{"compound": "Y8C2BiSb3", "space_group": "Amm2", "method": "r²SCAN+SOC", "remark": "doubtful: it includes the strain energy of another functional's geometry", "energy of formation [eV per atom]": -0.96}